Calculated properties

| Crystal | Case | Theory | Remark | Common logarithm of the rate coefficient in s⁻¹ for reaction from the adsorbed state at T = 100 °C | Common logarithm of the rate coefficient in s⁻¹ for reaction from the adsorbed state at T = 200 °C | Common logarithm of the rate coefficient in s⁻¹ for reaction from the adsorbed state at T = 300 °C | Common logarithm of the rate coefficient in s⁻¹ for reaction from the adsorbed state at T = 400 °C |
|---|---|---|---|---|---|---|---|
| SiO2 (amorphous, OH coverage 4.1 nm⁻²) | reaction (O)2Al(OiPr)* + H2O → (O)2Al(OH)* + iPrOH (co-reactant's ligand exchange; following O-H* + AlMe2(OiPr) → O-AlMe(OiPr)* + CH4 and then O-H* + O-AlMe(OiPr)* → (O)2Al(OiPr)* + CH4; the grafted Al is bonded to two O, one OH and one Si of the surface), 1.45 nm² supercell | transition-state theory on RPBE//r2SCAN+rVV10 | r2SCAN+rVV10 missed its lab check on barriers; one patch of a glass that a learned potential made; the products lie above the transition state | 8.9 | 9.6 | 10.0 | 10.4 |